CsCl-type RhAl(110) with one adsorbed Cl atom per cell, 100 Å² surface cell by PBEsol + Boltzmann transport (remark: the same calculation in r2SCAN missed its lab check on pure metals; a wider cell would probably scatter more) => diffuse scattering fraction 1 - p (0 for specular scattering) 0.229, (ρ_film − ρ_0)·t/2 for a thick film with two identical surfaces, averaged over current directions 6.33 μΩ cm nm, resistivity increase due to surface scattering times film thickness, per surface, for thick films carrying current along [001] 6.35 μΩ cm nm, resistivity increase due to surface scattering times film thickness, per surface, for thick films carrying current along [1-10] 6.27 μΩ cm nm, diffuse surface scattering cross section per defect 12.7 Å², added resistivity × thickness versus the clean surface, scaled to one defect per nm² 3.51 μΩ cm nm
the gas-phase ion-pair formation e⁻ + Fe(CO)4(PH3) → Fe(CO)4⁻ + PH3⁺ + e⁻ by PBE0-D3(BJ)//ωB97X-D3(BJ) (remark: not checked against measurements; the double hybrid and the other functionals disagree) => 0 K thermochemical threshold energy 8.85 eV
C2H2 adsorbed on silicon (100)-(2×1) terminated with one Cl per dimer atom, coverage 0.85 × 10¹⁴ cm⁻², molecular state by r²SCAN+rVV10 (remark: not checked against measurements; at best metastable, as a reacted form is lower in r2SCAN+rVV10) => binding energy to the surface (negative if bound) -0.15 eV
displacement of H2O from [Al(H2O)6]³⁺ by C2H6O2 to form [Al(C2H6O2)(H2O)5]³⁺ in aqueous solution, ligand, in any protonation state: ethylene glycol by r²SCAN-D4/SMD//B3LYP-D4 with 12 explicit outer waters (remark: the same calculation in ωB97M-V/SMD missed its lab check; the method's mean absolute error on like measurements is 1.9 log units) => log K for binding at 25 °C -1.7
silicon–hydrogen bond cleavage by the OH⁻ ion in water for silicon modeled as a Si(SiH3)2(OH)-H cluster, 3 added explicit waters, c(etchant) = 1 mol/L, along the associative path by ωB97M-V/SMD//B3LYP-D4 (remark: this method missed its lab check; the change with temperature is unreliable) => Gibbs free energy barrier at 80 °C (largest rise from the reactants or any preceding minimum) 54.2 kJ/mol, base-10 logarithm of the per-bond Eyring rate in s⁻¹ at 80 °C and an etchant concentration of 1 mol L⁻¹ 4.8
freestanding (111)-oriented monoclinic ZrO2 (P21/c) thin film with a thickness of 8 cation layers, H2O adsorbed on both faces, 4 per 49 Å² on each by r²SCAN on r²SCAN+rVV10 geometries (remark: not checked against measurements) => formation energy relative to monoclinic P21/c bulk and gas-phase H2O at 0 K -37.4 meV per cation
bixbyite In2O3 in Ia-3, Ga(In), In site with S6 symmetry, charge state +2, free-carrier scattering neglected, defect concentration 1 × 10²⁰ cm⁻³ by r²SCAN + T-matrix and Boltzmann transport (remark: this method missed its lab check on dopants that give free carriers; rough, as an atom is too loosely held to be harmonic) => κ_lat at 300 K with the defects modeled as pure mass disorder 13.2 W/(m·K)
amorphous InGaZnO4, O atom (bonded to 1 In, 1 Ga and 2 Zn; 2.34 Å from the defect) at an O vacancy (charge +2; the missing O was bonded to 3 In and 1 Ga; nearest metals Ga at 2.2 Å, In at 2.2 Å, In at 2.3 Å, In at 2.6 Å and Ga at 3.4 Å) by r2SCAN (remark: such values missed their lab check; a learned potential made the glass) => C_Q (e²qQ/h) of ¹⁷O 3.37 MHz, asymmetry η_Q of the quadrupole coupling tensor 0.48